First-principles data

Crystal & Symmetry & Method & Lowest optical phonon frequency at Γ (imaginary shown as negative) [cm⁻¹] \\
\hline
HfTiV2O8 & Cmmm, no. 65 & PBEsol & 73.08 \\